Computed values

formula & symmetry & case & functional & remark & top zone-centre optical mode [cm⁻¹] \\
\hline
Ba3PtO4 & I4/mmm & +0.5% biaxial strain in the (001) plane & HSE06 & without LO-TO splitting & 627 \\
V4InC2As & P-6m2 & - & PET-OMAD-S (machine-learned potential) & without LO-TO splitting & 683 \\